Compound & Space group & Case & Method & Remark & Result \\
\hline
aqueous Si(SiH3)F2-H + HF2⁻ reaction (Si-H cleavage, Si cluster model) & - & with 3 extra explicit water molecules and 1 M etchant, via an associative route & PBE0-D3(BJ)/SMD//B3LYP-D4 & this method missed its lab check & Gibbs energy of the product complex relative to the separated reactants (25 °C) -99.5 kJ/mol \\
BN & F-43m & Ru on B's site, charge +1, no free-carrier scattering & PBEsol (partly with r2SCAN force constants) + T-matrix and Boltzmann transport & the same calculation in r2SCAN missed its lab check on dopants that give free carriers; the defect's scattering is probably a little low; from a small supercell, whose images affect the defect strongly & threshold defect concentration (lowering the lattice thermal conductivity at 300 K by 10%) 3.3e+18 cm⁻³; threshold defect concentration (lowering the lattice thermal conductivity at 300 K by 50%) 6.3e+19 cm⁻³ \\
amorphous GeO2 & - & reaction Ge-O + H2O → Ge-OH + H-O of one molecule with one Ge-O bond, at one 1.75 Å bond picked as typical, with the attacked Ge bonded to 4 O, and the leaving O to 2 Ge at an angle of 132° to the bond & rev-vdW-DF2 on r2SCAN+rVV10 geometries & barely checked against measurements; a learned potential made the glass; other bonds change too; probably about 0.2 eV too low, to judge by coupled cluster on molecules; the attacked bond doesn't fully break & activation barrier (from the molecule's lowest state beside the bond) 1.26 eV \\
HF attack on an YCl2(H2O)-OY(OH)2(H2O) cluster representing Y2O3 with Y–O bond rupture in aqueous medium & - & extra explicit waters: 3, etchant: 1 M, path: new group binds to the metal first & LC-ωPBE-D3(BJ)/SMD//B3LYP-D4 & this method missed its lab check; the metal has fewer neighbors than in many solids, so may react far more easily than its film; the metal may hold too few waters; ωB97M-V's barriers on metals are below measured ones; forms with a further bridge, which can be much lower, were left out & Gibbs energy barrier at 25 °C (largest rise from the reactants or any minimum reached first) 41.2 kJ/mol; log10 of the Eyring rate per bond in s⁻¹ (25 °C, 1 mol/L of etchant) 5.6 \\
β-Si3N4(0001) with 6.0 NH2 and 6.0 NH per nm² & - & band of the scissor of NH2 bonded to Si (6 modes per cell) at the reacting site before the step N-MoF5* + NH3 → N-MoF4(NH2)* + HF (earlier: MoF6 binds at N-H and loses F as HF; one surface proton had also moved), 1.5 nm² cell & r2SCAN+rVV10 & such values missed their lab check in r2SCAN+rVV10 & harmonic wavenumber of the band's lowest mode 1535 cm-1; harmonic wavenumber of the band's highest mode 1558 cm-1; harmonic wavenumber (as seen by a field normal to the surface) 1555 cm-1; harmonic wavenumber (as seen by a field parallel to the surface) 1541 cm-1 \\
amorphous Al2O3 with 7.2×10¹⁴ OH/cm² & - & reaction MoF6 → MoF5* + F* at a full inhibitor layer of ethanol (bound by EtOH + OH* → C2H5O* + H2O; 5.4 per nm²), lateral cell area 1.11 nm², under 10 Pa of gas & transition-state theory on r2SCAN+rVV10 & not checked against measurements; one patch of a glass that a learned potential made; the product can fall back, so it assumes a further step that takes 1 s; the slab has a lower form; with estimated vibrations & log10 of the net rate per site in s⁻¹, ignoring competing reactions (250 °C) -12.1; log10 of the net rate per site in s⁻¹, ignoring competing reactions (400 °C) -12.3; log10 of the net rate per site in s⁻¹, ignoring competing reactions (550 °C) -12.3 \\
Ge & Fd-3m & interstitial K at the intrinsic stacking fault on (111), charge +1 & r2SCAN (VASP) & - & Bader charge of K (on the lowest site in the fault) 0.6 e; shortest K-Ge distance (on the lowest site in the fault) 2.809 Å; Bader charge of K (far from the fault) 0.6 e; shortest K-Ge distance (far from the fault) 2.695 Å \\
FeF2(CO)3⁻(g) → FeF(CO)3(g) + F⁻(g) & - & - & ωB97M-V//ωB97X-D3(BJ) & not checked against measurements; far from the other functionals; a ground state's spin is unsure & dissociation energy at 0 K 2.44 eV \\
CH3F/hydroxylated m-ZrO2(-111), bridging OH density 4.5 nm⁻² & - & not dissociated, surface concentration 0.75E14 cm-2 & r2SCAN+rVV10 & - & net Bader charge on the adsorbate -0.01 e; vacuum level shift on adsorption -0.34 eV \\
cubic AlSc & Pm-3m, No. 221 & Cl interstitial migration & r2SCAN + harmonic transition-state theory & not checked against measurements; most of the impurity would be trapped at vacancies, so a measured diffusivity would be lower & log10 of the diffusivity in m²/s (100 °C) -25.4; log10 of the diffusivity in m²/s (400 °C) -16.8; log10 of the diffusivity in m²/s (800 °C) -12.9; activation energy of diffusion (Arrhenius slope at 400 °C) 1.42 eV; log10 of the diffusion prefactor D0 in m²/s (400 °C) -6.2 \\
bare (110) face of RuAl & - & surface Ru atom (bonded to 6 Al and 4 Ru, and to Cl of the adsorbate; 0.2 Å above the adsorbate-free surface's top heavy atom; one of 4 alike) beside intact adsorbed TaCl5, adsorption density 1.00 nm⁻² & r2SCAN on r2SCAN+rVV10 geometries & at best metastable, as a reacted form is lower & Bader charge of Ru (ground state) -1.44 e; Bader charge of Ru (with the core hole, counting its charge) -1.32 e \\
gas-phase reaction ZrMe(OMe)3 → ZrMe(OMe)2 + OMe & - & - & a collision-limit estimate on r2SCAN-D4//PBE0-D3(BJ) & not checked against measurements & log10 of an upper bound on the high-pressure rate constant in s⁻¹ (200 °C) -32.2; log10 of an upper bound on the high-pressure rate constant in s⁻¹ (300 °C) -23.1; log10 of an upper bound on the high-pressure rate constant in s⁻¹ (400 °C) -16.7 \\
intralayer interstitial H_i in unsupported monolayer InSe & - & - & r2SCAN+rVV10+SOC & such values missed their lab check & transition level above valence band (+1/-1) 1.29 eV; transition level below conduction band (+1/-1) 0.75 eV; transition level relative to the vacuum level (+1/-1) -4.95 eV \\
hydroxylated m-HfO2(-111) with terminal and bridging OH coverages of 2.3 and 2.3 nm⁻² & - & O atom (bonded to C) of intact adsorbed tricarbonyl(1,3-cyclohexadiene)ruthenium, adsorption density 0.76 nm⁻² & HSE06 ΔSCF on r2SCAN+rVV10 geometries & not checked against measurements & core-level O 1s binding-energy shift (relative to O bonded to C in gaseous Ru(chd)(CO)3) -0.12 eV \\
In-Ga-Zn oxide (amorphous, 1:4:1 metal atomic ratio) & - & Ga atom (neighbours O at 1.91, 1.94, 1.94, 1.94 and 2.03 Å; nearest metal Ga at 2.87 Å; 2.43 Å from the defect) at an O vacancy (charge +1; the missing O was bonded to 2 Ga; nearest metals Ga at 1.9 Å, Ga at 2.4 Å, Zn at 2.7 Å, Ga at 2.9 Å and Zn at 3.0 Å) & r2SCAN & a learned potential made the glass; this form is never the stable one in HSE06 & net s spin on the atom (in its PAW sphere) 0.004 electrons; net p spin on the atom (in its PAW sphere) 0.005 electrons; net d spin on the atom (in its PAW sphere) 0.003 electrons \\
polar dissociation of HSCH2CH2SH(g) to CH2SH⁺ + CH2SH⁻ by electron collision & - & parent molecule: 1,2-ethanedithiol & PBE0-D3(BJ)//ωB97X-D3(BJ) & not checked against measurements & thermochemical threshold energy at 0 K 10.39 eV \\
perovskite phase of SrSnO3 & - & (001) thin film at a biaxial misfit strain of +3%, Pnma symmetry & r2SCAN+rVV10 & not checked against measurements & strain energy relative to the stress-free cell 104.0 meV per formula unit; mean in-plane stress (positive if tensile) 8.3 GPa \\
rutile TiO2 & P42/mnm & Zn on Ti's site, charge -2, atom: O with 2 Ti at 1.87 to 1.88 Å and 1 Zn at 2.07 Å, 2.1 Å from the defect & HSE06 ΔSCF on r2SCAN geometries & such values missed their lab check & core-level O 1s binding-energy shift (relative to the perfect crystal) -0.25 eV \\
BCl3 adsorbed on bare amorphous InGaZnO4 & - & coverage 0.86 per nm², reacted: split into BCl2 (on O and Zn) and Cl (on Ga), 1 B-Cl bond opened & HSE06-D3//r2SCAN+rVV10 & not checked against measurements; one small patch, and a learned potential made the glass; other products may be lower & reactive adsorption energy from the gas (negative if exothermic) -3.36 eV \\
amorphous In-Ga-Zn oxide (In:Ga:Zn = 1:2:1) & - & H atom (neighbours In at 1.79 Å (which has 5 O), Zn at 2.02 Å (4 O); nearest O at 2.32 and 2.55 Å) at an O vacancy holding two H (charge 0; as two H on metals; the missing O was bonded to 1 In, 2 Ga and 1 Zn; nearest metals Zn at 1.9 Å, Ga at 2.0 Å, In at 2.2 Å, Ga at 3.0 Å and Ga at 3.2 Å) & LAK on r2SCAN geometries & such values missed their lab check, which had only other elements; a learned potential made the glass; includes a lasting rearrangement of the glass & quadrupole coupling C_Q of ²H 0.046 MHz; field-gradient asymmetry η 0.27 \\
As DB (neighbors: 2 Ga, 1 Al) near the Al2O3/GaAs(001) interface (As-terminated GaAs) & - & 1.0 Å from interface 2 on the GaAs side, bottom As-terminated GaAs(001) surface in contact with Al2O3 & HSE06 & one site in one model; shallow levels aren't counted & stable charge with the Fermi level at the VBM of GaAs 1 e; stable charge with the Fermi level at the CBM of GaAs -1 e \\
one Cr atom on free-standing monolayer 1H-MoS2 with a vacancy of one Mo and three of its S neighbours (cut from the upper face) & - & - & HSE06+rVV10 on r2SCAN+rVV10 geometries & not checked against measurements; leaving the opening costs more & barrier to pass through the sheet from where it lands (from above) 0.26 eV; barrier to pass through the sheet from where it lands (from below) 0.07 eV \\
In-Ga-Zn oxide (amorphous, 3:1:1 metal atomic ratio) & - & In atom (neighbours O at 2.12, 2.12, 2.13, 2.19 and 2.27 Å; nearest metal In at 3.10 Å; 4.94 Å from the defect) at an O vacancy (charge +1; the missing O was bonded to 2 In, 1 Ga and 1 Zn; nearest metals Ga at 1.9 Å, In at 2.4 Å, In at 2.5 Å, Zn at 2.5 Å and In at 3.6 Å) & HSE06 on r2SCAN geometries & a learned potential made the glass; it may ionize in a larger cell; this form is never the stable one in HSE06 & net s spin on the atom (in its PAW sphere) 0.009 electrons; net p spin on the atom (in its PAW sphere) 0.002 electrons; net d spin on the atom (in its PAW sphere) 0.000 electrons \\
elementary step cyclo[C(CCH3)CHCHCHCH]_ads → cyclo[C(CCH3)CCHCHCH]_ads + H_ads at the Si-terminated CoSi2(111) surface & - & - & rev-vdW-DF2 & not checked against measurements & reaction energy (each species adsorbed separately) -0.10 eV \\